MgO, Cu dopant on a Mg site (CuMg), charge +1, spin 1, about Oh symmetry, nucleus: Mg with 6 O at 2.07 to 2.21 Å, 4.24 Å from the atom with the most spin, mean of 6 alike | r2SCAN on HSE06 geometries | ²⁵Mg quadrupolar coupling constant C_Q: 4.49 MHz | spin density integrated over the atom's Voronoi cell: 0.006 electrons
HfO2 (Pca21), Mg–Si defect pair (MgHf–SiHf), charge -1, spin 1/2, about C1 symmetry, nucleus: Mg with 6 O at 2.03 to 2.40 Å, part of the defect, 2.84 Å from the atom with the most spin | PBEsol on HSE06 geometries (remark: this charge is never the stable one; the electron may be partly the host's own) | ²⁵Mg quadrupolar coupling constant C_Q: -5.59 MHz | spin density integrated over the atom's Voronoi cell: 0.000 electrons